First-principles data

wurtzite MgTe; HSE03; calculated VBM–CBM gap: 3.11 eV; vs observed: band gap 3.49 eV (β, wurtzite, direct)
BaPtO3 in P63/mmc, on the lattice of BaNiO3; vdW-DF3-opt2 (remark: doubtful: the gap is so narrow that the bands may be crossed or inverted); calculated VBM–CBM gap: 0.08 eV
Ta5VAg2 in P-4m2, #115; r2SCAN; DOS within ~0.2 eV of E_F: 0.959 states/eV per atom; near-E_F spin polarization: 28.24 %; maximum spin magnetic moment on a single atom: 1.537 μB
GdSH in P-6m2; PBEsol; ΔE_f: -1.64 eV/atom
Mn2NiGe in P4/mmm; PET-OMat-S (machine-learned potential); wavenumber of the lowest-lying optical phonon at the Brillouin zone centre (negative if imaginary): 175.3 cm^-1
CeGa in Cmcm, #63, +2% (001) biaxial strain; PBEsol (remark: doubtful); DOS within ~0.2 eV of E_F: 4.123 states/eV per atom
NaAgH2S2 in Pm; PBEsol; ΔE_f: -0.39 eV/atom
Fe5GaGe2 in I4/mmm, #139; LDA; volume: 10.9 Å3/atom